DFT results

| crystal | space group | system | functional | remark | result | lab value |
|---|---|---|---|---|---|---|
| YIn2AlN4 | I-4m2 | - | DFT-PBE | - | volume 12.5 Å³/atom | - |
| Mn4CoGe3 | P-31m | - | DFT-PBE | - | largest spin moment on one atom 3.050 μB | - |
| IrRhAg6 | P-6m2 | - | PET-OMAD-S (machine-learned potential) | - | elastic constant C44 46.20 GPa; Poisson's ratio (Hill average) 0.347; longitudinal speed of sound in a polycrystal 4.176 km/s; transverse speed of sound in a polycrystal 2.022 km/s; elastic Debye temperature 269.3 K | - |
| TiMoH | Amm2 | -0.8% biaxial strain in the (001) plane | DFT-r2SCAN | - | density of states within about 0.2 eV of the Fermi level 0.632 states/eV per atom; mean Fermi velocity 4.297 10⁵ m/s | - |
| LuCo2GeSi | I4mm | - | MACE-MPA-0 (machine-learned potential) | without LO-TO splitting | highest zone-center phonon 357 cm-1 | - |
| InGaO3 | R32 | +4.5% shear strain between [0001] and [1-100] | HSE06@PBE | doubtful: the step to a band edge, which was taken from another method's bands, may not hold here | calculated band gap 2.91 eV | unstrained InGaO3 (β-Ga2O3 type, C2/m): band gap 3.3 eV (approximate) |
| ordered Ta0.5Nb0.5As0.5P0.5 | Cm | - | PET-OMAD-S (machine-learned potential) | - | bulk modulus 177 GPa | - |
| HfReS3Se | P3m1 | - | TPSS | - | density of states within about 0.2 eV of the Fermi level 0.459 states/eV per atom | - |
| InY2AlN4 | P3m1 | +1% biaxial strain in the (0001) plane, other dimensions held | DFT-PBEsol | - | mean distance to the nearest neighbour 2.097 Å; shortest distance from In to its first shell of neighbours 2.181 Å; longest distance from In to its first shell of neighbours 2.193 Å | - |
| LaScFe4 | F-43m | - | SevenNet-0 (machine-learned potential) | - | bulk modulus 84 GPa | - |
| ZrN | P63/mmc | on the lattice of TaN | DFT-PBEsol | - | elastic constant C13 271.3 GPa; elastic constant C33 775.8 GPa; elastic constant C44 148.8 GPa; Poisson's ratio (Hill average) 0.319; longitudinal speed of sound in a polycrystal 8.792 km/s; transverse speed of sound in a polycrystal 4.529 km/s | unstrained ZrN (Fm-3m): Poisson's ratio 0.25 |
| Cu2SiO4 | I41/amd | +2.4% biaxial strain in the (001) plane | DFT-PBE | - | volume 11.2 Å³/atom | - |